DFT results

We ran r2SCAN on Mg2VO4 [P21/m] and found that its atomic volume is 10.3 Å³ per atom.